DFT results

According to PBEsol, W(Nb) in tantalum niobium carbide (TaNbC₂) in R-3m (1 in 7) has an electronic density of states near the Fermi level (within about 0.4 eV) of 0.352 states/eV per atom.
At the rev-vdW-DF2 level, HfZrSe₂Te₂ in Cm shows a V/N of 28.2 A^3/atom.